Formula & Symmetry & Case & Theory & Remark & Result \\
\hline
antiparallel ZrSe$_{2}$ homobilayer with the stacking sequence AbC AcB & - & site order bottom to top, uppercase = anion, symmetric double-gate doping, T$_{el}$ = 300 K, fixed ions, ΔV = V$_{vac}$(top) − V$_{vac}$(bottom), each extrapolated to the midplane of the outermost atoms & rev-vdW-DF2 with spin-orbit coupling & the same calculation in r2SCAN+rVV10 missed its lab check & step in electrostatic potential with 3×10¹³ free holes per cm² 54.6 mV; step in electrostatic potential with 1×10¹³ free holes per cm² 64.3 mV; step in electrostatic potential with 0.3×10¹³ free holes per cm² 77.1 mV; potential step at zero carrier density 84.8 mV; step in electrostatic potential with 0.3×10¹³ excess electrons per cm² 68.6 mV; step in electrostatic potential with 1×10¹³ excess electrons per cm² 43.1 mV \\
diamond (carbon) & - & point defect O$_{\mathrm{C}}$, net charge: -1, unpaired electrons: 1 & r²SCAN & rough, as its spin state depends on the k-points & radial distance R of the 2 nearest C atoms from O 1.40 Å; stretching force constant between oxygen and each of its 2 nearest carbon atoms 16.5 eV/Å²; 3rd shortest O–C interatomic distance 2.02 Å; k$_{stretch}$(O–C) for the 3rd nearest C 5.9 eV/Å²; O–C distance (4th nearest C atom) 2.12 Å; O–C stretching force constant for the 4th nearest C atom 8.6 eV/Å² \\
Sr2Cu2O5 & Pbam & r2SCAN structure, axes c < a < b & r2SCAN + spin-orbit coupling & it has a gap, or nearly one, in some functional, so may be no metal & ⟨v$_{F}$⟩ 2.46 ×10⁵ m/s \\
second intermediate in the aqueous cleavage of the Ge-O bond of GeF3-OSiH3 (a cluster model of SiGe's oxide) by HCl & - & 3 further explicit waters, etchant at 1 mol/L, its parts already together, associative path; at this point: adduct & B3LYP-D4/C-PCM & - & length of the Ge–O bond to the leaving group 1.884 Å; germanium–chlorine distance in the new bond 2.257 Å; angle θ between the newly formed bond and the bond to the leaving group (LG) 96 deg \\
amorphous multicomponent oxide with In, Ga and Zn cations in a mole ratio of 5:1:6 & - & O atom (of a hydroxyl; neighbours Zn at 2.09 Å (which has 4 O), In at 2.32 Å (6 O), In at 2.39 Å (5 O); H at 0.968 Å; 0.97 Å from the defect) at interstitial H (charge +1; as a hydroxyl; nearest metals Zn at 2.6 Å, In at 2.7 Å, In at 2.7 Å, In at 2.9 Å and Zn at 2.9 Å), 1 eV broadening applied, energy calibrant: measured ZnO peak & LAK with a full core hole on r2SCAN geometries & not checked against measurements; a learned potential made the glass & maximum cross-section σ$_{max}$ of the 1st of 3 O K-edge absorption peaks 1.32 Mb; O K-edge XANES peak height (absolute cross section, 2nd of 3 peaks) 0.76 Mb; photoabsorption cross-section σ at the 3rd of 3 O K-edge peaks 0.70 Mb \\
OsAl & No. 221 & Cl bound to the Al vacancy, Cl coordination: 4 Al + 3 Os, one Os atom shifted from Os site to Al site & r²SCAN & not checked against measurements; the lone vacancy reconstructs, with one Os atom moved from its own site to a site of Al & binding energy of interstitial chlorine to the vacancy excluding ZPE (positive for attraction) 4.55 eV; interstitial Cl–vacancy binding energy including zero-point energy (positive = attractive) 4.59 eV \\
hafnia (HfO$_{2}$) & No. 29 & interstitial Mn (Mn$_{\mathrm{i}}$) diffusion, path: the lowest for long-range travel along one line, charge +3 & r²SCAN & depends on the cell's size; the supercell may bias an open shell's anisotropy; not checked against measurements & migration barrier at a hydrostatic volumetric strain of -1.5% 2.571 eV; migration barrier at a hydrostatic volumetric strain of +1.5% 2.307 eV; migration energy at -2% biaxial strain in the (001) plane 2.578 eV; migration energy at +2% biaxial strain in the (001) plane 2.257 eV; migration energy at -1% strain under uniaxial stress along [100] 2.516 eV; migration energy at +1% strain under uniaxial stress along [100] 2.347 eV \\
amorphous SiO$_{2}$ surface carrying 4.1 × 10¹⁴ OH/cm² & - & band of the bend of CH bonded to two C and Hf (the 6th highest in wavenumber of 6 such; 3 modes per cell) at the reacting site after the step O-H* + O-Hf(C5H5)(NMe2)2* → (O)2Hf(C5H5)(NMe2)* + HNMe2 (earlier: HfCp(NMe2)3 binds at O-H and loses NMe2 as HNMe2), 1.5 nm² supercell & rev-vdW-DF2 & not checked against measurements; one small patch, and a learned potential made the glass; the product may have lower forms & IR intensity per cell with the field normal to the surface 85 km/mol \\
amorphous TiO2 with 4.1 OH per nm² & - & H2O adsorbed on a full inhibitor layer of (dimethylamino)trimethylsilane (bound by SiMe3(NMe2) + H* → SiC3H9* + C2H7N; 3.4 per nm²), 1.46 nm² cell & transition-state theory on HSE06-D3(BJ)//r2SCAN+rVV10 & r2SCAN+rVV10 missed its lab check on layers' densities and losses; one patch of a glass that a learned potential made & k$_{B}$ T² d ln k$_{des}$/dT for molecular desorption at 250 °C 0.27 eV; log10 of the first-order rate constant for molecular desorption in s⁻¹ at 150 °C 11.8; log10 of the first-order rate constant for molecular desorption in s⁻¹ at 250 °C 12.4; log10 of the first-order rate constant for molecular desorption in s⁻¹ at 350 °C 12.9; log10 of the first-order rate constant for molecular desorption in s⁻¹ at 450 °C 13.1 \\
copper (Cu) & No. 225 & substitutional-interstitial Mo-O pair (Mo on the Cu site), supercell, N$_{sites}$ = 108 & PBEsol on rescaled r2SCAN geometries & not checked against measurements & binding energy of the lowest-energy configuration found (positive = attractive) 0.730 eV \\
amorphous In2O3 & - & O vacancy (charge +1; the missing O was bonded to 3 In; nearest metals In at 2.0 Å, In at 2.1 Å, In at 2.5 Å, In at 3.4 Å and In at 3.7 Å) & HSE06 on r2SCAN geometries & not checked against measurements; a learned potential made the glass; this form is never the stable one in HSE06 & rms EPR linewidth ΔB$_{rms}$ (whole pattern, In, Ga and H hyperfine structure) 245.4 mT; standard deviation of the full EPR spectrum due to In, Ga and H hyperfine splittings excluding the largest-contributing nucleus 120.8 mT; normalized participation ratio of the spin density (~180-atom cell) 0.047 \\
initially clean amorphous InGaZnO$_{4}$ after adsorption of 12.0 HBr/nm² & - & removal of one surface atom as ZnBr2(g), surface unit cell of 1.16 nm² & RPBE//r2SCAN+rVV10 & not checked against measurements; a rebuilt layer, which a real surface needn't reach; an upper bound; one patch of a glass that a learned potential made & removal energy at the easiest site found, with any ligands taken from the surface 0.60 eV \\